GW (G0W0 from LDA) run on 1T-HfS2 in P-3m1 finished: computed minimum direct band gap = 2.837 eV
HSE06 run on HfZrCl8 in P2 finished: computed minimum direct band gap = 4.914 eV